Computed values

nickeline (nickel arsenide) by r2SCAN+rVV10 -> density of states within about 0.2 eV of the Fermi level 0.485 states/eV per atom